pristine Ni(111), ordered monolayer of the sulfonic acid C4H10O3S (R-SO3H → RSO3* + ½ H2, R = butyl), molecular coverage 3.21 nm⁻², 1 per periodic cell
functional: r2SCAN+rVV10 on rev-vdW-DF2 geometries
remark: not checked against measurements; uncertain by about 0.2 μB
change in the ferromagnetic slab's spin moment on coating: 0.3 μB per molecule